## the gas-phase dissociation AlHF2⁻ → AlHF⁻ + F
ωB97M-V//ωB97X-D3(BJ) results
remark: not checked against measurements
dissociation energy at 0 K: 5.81 eV

## gas-phase dissociation SiH3(StBu)⁻ → SiH3⁻ + StBu
ωB97M-V//ωB97X-D3(BJ) results
remark: not checked against measurements; the ion is at best metastable
dissociation energy at 0 K: 1.59 eV

## gas-phase dissociation Mg(allyl)⁺ → Mg + allyl⁺
ωB97M-V//ωB97X-D3(BJ) results
remark: not checked against measurements
dissociation energy at 0 K: 1.87 eV

## the gas-phase dissociation GeMe(OMe)2⁻ → GeMe(OMe) + OCH3⁻
ωB97M-V//ωB97X-D3(BJ) results
remark: not checked against measurements
dissociation energy at 0 K: 2.61 eV

## gas-phase elimination of the CF3⁻ anion from C5F10O⁻ to leave CF3CFC(O)CF3, parent molecule: perfluoro(3-methyl-2-butanone)
ωB97M-V//ωB97X-D3(BJ) results
remark: not checked against measurements
dissociation energy at 0 K: 3.11 eV

## the gas-phase dissociation Zr(SH)4⁻ → Zr(SH)3⁻ (rearranged) + SH
ωB97M-V//ωB97X-D3(BJ) results
remark: not checked against measurements
dissociation energy at 0 K: 2.18 eV

## gas-phase dissociation NbCl4(SMe)⁺ → NbCl3(SMe)⁺ + Cl
ωB97M-V//ωB97X-D3(BJ) results
remark: not checked against measurements
dissociation energy at 0 K: 1.62 eV

## the gas-phase dissociation TeH(SiH3)⁻ → Te(SiH3) + H⁻
ωB97M-V//ωB97X-D3(BJ) results
remark: not checked against measurements
dissociation energy at 0 K: 1.98 eV

## gas-phase Au-atom loss from the Au(NH3)⁺ cation to form NH3⁺
ωB97M-V//ωB97X-D3(BJ) results
remark: not checked against measurements
dissociation energy at 0 K: 3.97 eV

## the gas-phase dissociation Nb(NtBu)(OH)⁻ → Nb(NtBu)⁻ + OH
ωB97M-V//ωB97X-D3(BJ) results
remark: not checked against measurements; a ground state's spin is unsure
dissociation energy at 0 K: 4.82 eV

## gas-phase dissociation SiH(OEt)3⁺ → SiH(OEt)2 + OEt⁺ (rearranged)
ωB97M-V//ωB97X-D3(BJ) results
remark: not checked against measurements
dissociation energy at 0 K: 2.02 eV

## the gas-phase dissociation Co(CO)(NO)(CNMe)⁺ → Co(CO)(CNMe)⁺ + NO, CNMe: methyl isocyanide
ωB97M-V//ωB97X-D3(BJ) results
remark: not checked against measurements; spin-contaminated
dissociation energy at 0 K: 0.78 eV

## the gas-phase dissociation GaH2F⁺ (rearranged) → GaHF + H⁺
ωB97M-V//ωB97X-D3(BJ) results
remark: not checked against measurements
dissociation energy at 0 K: 7.48 eV

## CCl2⁻ + F dissociation channel of isolated CFCl2⁻
ωB97M-V//ωB97X-D3(BJ) results
remark: not checked against measurements
dissociation energy at 0 K: 4.69 eV

## the gas-phase dissociation C3H8⁺ → nPr + H⁺, parent molecule: propane
ωB97M-V//ωB97X-D3(BJ) results
remark: not checked against measurements
dissociation energy at 0 K: 7.05 eV

## gas-phase unimolecular decomposition of the ZnH(NiPr2) cation to Zn(NiPr2) + H⁺
ωB97M-V//ωB97X-D3(BJ) results
remark: not checked against measurements
dissociation energy at 0 K: 9.78 eV

## loss of a neutral O atom from gaseous OH⁺ to give H⁺
ωB97M-V//ωB97X-D3(BJ) results
remark: not checked against measurements
dissociation energy at 0 K: 4.86 eV

## Cl⁻ formation from gas-phase IrCl3⁻ by neutral loss of IrCl2
ωB97M-V//ωB97X-D3(BJ) results
remark: not checked against measurements; a ground state's spin is unsure
dissociation energy at 0 K: 2.31 eV

## gas-phase dissociation IrMeF⁻ (rearranged) → IrF⁻ + CH3
ωB97M-V//ωB97X-D3(BJ) results
remark: not checked against measurements; unsure, as CCSD(T) disagrees; includes a large, rough spin-orbit shift; a ground state's spin is unsure
dissociation energy at 0 K: 3.21 eV

## the gas-phase dissociation Hf(NEt2)2⁺ (rearranged) → Hf(NEt2) + NEt2⁺ (rearranged)
ωB97M-V//ωB97X-D3(BJ) results
remark: not checked against measurements
dissociation energy at 0 K: 3.61 eV

## gas-phase dissociation C2HF3⁻ → CF2=CH + F⁻, parent molecule: trifluoroethylene
ωB97M-V//ωB97X-D3(BJ) results
remark: not checked against measurements; the ion is at best metastable
dissociation energy at 0 K: 1.25 eV

## gas-phase dissociation NiCl2(NMe3)⁺ (in loosely held pieces) → NiCl(NMe3)⁺ + Cl
ωB97M-V//ωB97X-D3(BJ) results
remark: not checked against measurements
dissociation energy at 0 K: 2.03 eV

## gas-phase dissociation pyridine⁺ → C5H4N (SMILES [c]1ccncc1) + H⁺
ωB97M-V//ωB97X-D3(BJ) results
remark: not checked against measurements
dissociation energy at 0 K: 9.13 eV

## gas-phase dissociation CoCl2(PMe3)⁺ → CoCl(PMe3)⁺ + Cl
ωB97M-V//ωB97X-D3(BJ) results
remark: not checked against measurements
dissociation energy at 0 K: 2.44 eV

## gas-phase dissociation TaF4(OSiMe3)⁻ → TaF3(OSiMe3) + F⁻
ωB97M-V//ωB97X-D3(BJ) results
remark: not checked against measurements
dissociation energy at 0 K: 3.58 eV

## InCl(OH)⁻ + Cl dissociation channel of isolated InCl2(OH)⁻
ωB97M-V//ωB97X-D3(BJ) results
remark: not checked against measurements
dissociation energy at 0 K: 2.88 eV

## gas-phase dissociation GeCl4(NMe3)⁺ (in loosely held pieces) → GeCl4⁺ + NMe3
ωB97M-V//ωB97X-D3(BJ) results
remark: not checked against measurements
dissociation energy at 0 K: 3.93 eV

## gas-phase dissociation BBr3(SMe2)⁻ (in loosely held pieces) → BBr2(SMe2)⁻ (as loosely held pieces) + Br
ωB97M-V//ωB97X-D3(BJ) results
remark: not checked against measurements; a ground state's spin is unsure
dissociation energy at 0 K: 4.02 eV

## the gas-phase dissociation SnMe2(OH)2⁻ → SnMe2(OH) + OH⁻
ωB97M-V//ωB97X-D3(BJ) results
remark: not checked against measurements
dissociation energy at 0 K: 2.35 eV

## gas-phase dissociation BCl3(NHMe2)⁺ (in loosely held pieces) → BCl3 + HNMe2⁺
ωB97M-V//ωB97X-D3(BJ) results
remark: not checked against measurements
dissociation energy at 0 K: 0.35 eV

## gas-phase elimination of the PF3⁻ anion from AuCl(PF3)⁻ to leave AuCl
ωB97M-V//ωB97X-D3(BJ) results
remark: not checked against measurements
dissociation energy at 0 K: 3.52 eV

## gas-phase dissociation W(CO)4(NCMe)⁻ → W(CO)3(NCMe)⁻ + CO, NCMe: acetonitrile
ωB97M-V//ωB97X-D3(BJ) results
remark: not checked against measurements
dissociation energy at 0 K: 1.33 eV